{"compound": "V3WNi2N", "space_group": "Fd-3m", "method": "DFT (r2SCAN)", "density ρ [g/cc]": 9.54, "E_hull (compound itself excluded from the hull) [meV per atom]": 72, "cohesive energy (E_coh) [eV atom⁻¹]": 5.65, "density of states at the Fermi energy [per eV per atom]": 0.41}
{"compound": "Ta8Mo4AsS23", "space_group": "Cm", "method": "DFT (r2SCAN)", "density ρ [g/cc]": 6.11, "E_hull (compound itself excluded from the hull) [meV per atom]": 55, "cohesive energy (E_coh) [eV atom⁻¹]": 5.41, "density of states at the Fermi energy [per eV per atom]": 0.24}
{"compound": "V7N9", "space_group": "P63/mcm", "system": "spin-restricted", "method": "DFT (r2SCAN)", "density ρ [g/cc]": 5.46, "cohesive energy (E_coh) [eV atom⁻¹]": 5.73, "density of states at the Fermi energy [per eV per atom]": 0.66}
{"compound": "RaSr2Ge2Si2Se", "space_group": "I4cm", "method": "r2SCAN+rVV10", "density ρ [g/cc]": 4.89, "E_hull (compound itself excluded from the hull) [meV per atom]": 51, "cohesive energy (E_coh) [eV atom⁻¹]": 4.18}
{"compound": "pyrite-type PtAs2", "measured": "density 10.58 g/cm³ (sperrylite, 298 K)", "method": "r2SCAN+rVV10", "density ρ [g/cc]": 10.66, "cohesive energy (E_coh) [eV atom⁻¹]": 4.68}
{"compound": "Hf3Au2N2", "space_group": "Pmmn", "method": "DFT (r2SCAN)", "density ρ [g/cc]": 15.40, "E_hull (compound itself excluded from the hull) [meV per atom]": 98, "cohesive energy (E_coh) [eV atom⁻¹]": 6.33, "density of states at the Fermi energy [per eV per atom]": 0.33}
{"compound": "Sn3GeO6", "space_group": "R3", "method": "DFT (r2SCAN)", "density ρ [g/cc]": 5.26, "E_hull (compound itself excluded from the hull) [meV per atom]": 57, "cohesive energy (E_coh) [eV atom⁻¹]": 4.70}
{"compound": "Ir2SbAsS2", "space_group": "R3", "method": "r2SCAN+rVV10", "density ρ [g/cc]": 10.27, "E_hull (compound itself excluded from the hull) [meV per atom]": 31, "cohesive energy (E_coh) [eV atom⁻¹]": 5.13}
{"compound": "Ag3HgAl2", "space_group": "P-6m2", "method": "DFT (r2SCAN)", "density ρ [g/cc]": 9.12, "E_hull (compound itself excluded from the hull) [meV per atom]": 46, "cohesive energy (E_coh) [eV atom⁻¹]": 2.71, "density of states at the Fermi energy [per eV per atom]": 0.24}
{"compound": "HoCoC", "space_group": "P42/mmc", "method": "DFT (r2SCAN)", "density ρ [g/cc]": 8.75, "E_hull (compound itself excluded from the hull) [meV per atom]": -52, "density of states at the Fermi energy [per eV per atom]": 0.25}
{"compound": "GaAlSe3", "space_group": "Cc", "method": "r2SCAN+rVV10", "density ρ [g/cc]": 4.47, "E_hull (compound itself excluded from the hull) [meV per atom]": 7, "cohesive energy (E_coh) [eV atom⁻¹]": 3.81}
{"compound": "TaPd3", "space_group": "P63/mmc", "method": "DFT-LDA", "density ρ [g/cc]": 14.21, "E_hull (compound itself excluded from the hull) [meV per atom]": 33, "density of states at the Fermi energy [per eV per atom]": 0.50}
{"compound": "perovskite YTiO3", "space_group": "Pnma", "method": "r2SCAN+U", "density ρ [g/cc]": 5.28, "E_hull (compound itself excluded from the hull) [meV per atom]": -42}
{"compound": "TaW8", "space_group": "I4/mmm", "method": "DFT (r2SCAN)", "density ρ [g/cc]": 18.91, "E_hull (compound itself excluded from the hull) [meV per atom]": 0, "cohesive energy (E_coh) [eV atom⁻¹]": 8.02, "density of states at the Fermi energy [per eV per atom]": 0.35}
{"compound": "AcBi12Sc11O36", "space_group": "P1", "method": "DFT (r2SCAN)", "density ρ [g/cc]": 7.53}
{"compound": "Nb2WRe5N12", "space_group": "P321", "system": "spin-restricted", "method": "DFT (r2SCAN)", "density ρ [g/cc]": 10.83, "cohesive energy (E_coh) [eV atom⁻¹]": 6.18, "density of states at the Fermi energy [per eV per atom]": 0.864}
{"compound": "ZnSeCl", "space_group": "P-3m1", "method": "r2SCAN+rVV10", "density ρ [g/cc]": 3.77, "E_hull (compound itself excluded from the hull) [meV per atom]": 267, "cohesive energy (E_coh) [eV atom⁻¹]": 2.62}
{"compound": "NaOH", "space_group": "P21/m", "measured": "NaOH (Cmcm): density 2.03 g/cm³, cohesive energy 999.75 kJ/mol (enthalpy of atomisation at 298.15 K)", "method": "r2SCAN+rVV10", "density ρ [g/cc]": 2.28, "cohesive energy (E_coh) [eV atom⁻¹]": 3.57}
{"compound": "Zn3MoO6", "space_group": "P-421m", "method": "r2SCAN+rVV10", "density ρ [g/cc]": 5.57, "E_hull (compound itself excluded from the hull) [meV per atom]": 77, "cohesive energy (E_coh) [eV atom⁻¹]": 4.62}
{"compound": "Ti2CO", "space_group": "I41/amd", "method": "DFT (r2SCAN)", "density ρ [g/cc]": 5.13, "E_hull (compound itself excluded from the hull) [meV per atom]": 26, "density of states at the Fermi energy [per eV per atom]": 0.38}
{"compound": "BaGdO3", "space_group": "R-3c", "method": "DFT (r2SCAN)", "density ρ [g/cc]": 6.80, "E_hull (compound itself excluded from the hull) [meV per atom]": 122, "cohesive energy (E_coh) [eV atom⁻¹]": 5.86, "density of states at the Fermi energy [per eV per atom]": 0.28}
{"compound": "KSi3P3", "space_group": "Pbam", "method": "r2SCAN+rVV10", "density ρ [g/cc]": 2.22, "E_hull (compound itself excluded from the hull) [meV per atom]": 3, "cohesive energy (E_coh) [eV atom⁻¹]": 4.09}
{"compound": "Ba3Cd2As2S2", "space_group": "R-3m", "method": "r2SCAN+rVV10", "density ρ [g/cc]": 5.30, "E_hull (compound itself excluded from the hull) [meV per atom]": 1, "cohesive energy (E_coh) [eV atom⁻¹]": 3.93}
{"compound": "K2AgSbS4", "space_group": "I-4", "method": "r2SCAN+rVV10", "density ρ [g/cc]": 3.28, "cohesive energy (E_coh) [eV atom⁻¹]": 3.28}
{"compound": "NiPdPb3", "space_group": "Pnma", "method": "DFT (PBEsol)", "density ρ [g/cc]": 11.79, "E_hull (compound itself excluded from the hull) [meV per atom]": 89, "density of states at the Fermi energy [per eV per atom]": 0.45}
{"compound": "Ba2WRe2O12", "space_group": "P21", "method": "DFT (r2SCAN)", "density ρ [g/cc]": 4.62, "E_hull (compound itself excluded from the hull) [meV per atom]": 52, "cohesive energy (E_coh) [eV atom⁻¹]": 5.99}
{"compound": "SrGdCuSe3", "space_group": "Pnma", "method": "r2SCAN+rVV10", "density ρ [g/cc]": 6.17, "E_hull (compound itself excluded from the hull) [meV per atom]": -43, "cohesive energy (E_coh) [eV atom⁻¹]": 4.87}
{"compound": "NiPt", "space_group": "Pmma", "method": "DFT (r2SCAN)", "density ρ [g/cc]": 16.00, "E_hull (compound itself excluded from the hull) [meV per atom]": 38, "cohesive energy (E_coh) [eV atom⁻¹]": 5.24, "density of states at the Fermi energy [per eV per atom]": 0.85}
{"compound": "Co2HfSi", "space_group": "Cmcm", "method": "DFT (r2SCAN)", "density ρ [g/cc]": 10.00, "E_hull (compound itself excluded from the hull) [meV per atom]": 50, "cohesive energy (E_coh) [eV atom⁻¹]": 5.71}
{"compound": "Sc2ZrO", "space_group": "Cmmm", "method": "DFT (r2SCAN)", "density ρ [g/cc]": 4.65, "E_hull (compound itself excluded from the hull) [meV per atom]": 40, "cohesive energy (E_coh) [eV atom⁻¹]": 5.72, "density of states at the Fermi energy [per eV per atom]": 0.89}
{"compound": "Al4SnO8", "space_group": "C2/m", "method": "DFT (r2SCAN)", "density ρ [g/cc]": 4.37, "E_hull (compound itself excluded from the hull) [meV per atom]": 93, "cohesive energy (E_coh) [eV atom⁻¹]": 5.99}
{"compound": "Ba2CaCrO6", "space_group": "P21/m", "method": "r2SCAN+U", "density ρ [g/cc]": 4.55, "E_hull (compound itself excluded from the hull) [meV per atom]": 75}